First-principles data

CoVI₆ (#12) by r2SCAN+U+rVV10 => magnetic moment 0.5 μ_B/atom
Rb₃NaTi₂Cl₉ (#8) by r2SCAN+U+rVV10 => magnetic moment 0.2 μ_B/atom
NaFe(AsO4)F (C2/c) by r2SCAN+U => magnetic moment 0.0 μ_B/atom
Zr₇Co₂Au₂ (#44) by r2SCAN => magnetic moment 0.0 μ_B/atom
CoIr (Cm) by r2SCAN => magnetic moment 1.2 μ_B/atom
MoCo₂Rh (#38) by r2SCAN => magnetic moment 0.0 μ_B/atom
Np₂ClF₆ (#71) by r2SCAN => magnetic moment 0.8 μ_B/atom
ordered CuI₀.₅Cl₁.₅ (#6) by r2SCAN+rVV10 => magnetic moment 0.0 μ_B/atom
Ca₂PbNpO₆ (#146) by r2SCAN+U => magnetic moment 0.0 μ_B/atom
Y₁₂Fe₆Sn (#204) by r2SCAN => magnetic moment 0.5 μ_B/atom
Sr₂YMoO₆ (#12) by r2SCAN+U => magnetic moment 0.0 μ_B/atom
SrRh₂As₂ (#129) by r2SCAN => magnetic moment 0.1 μ_B/atom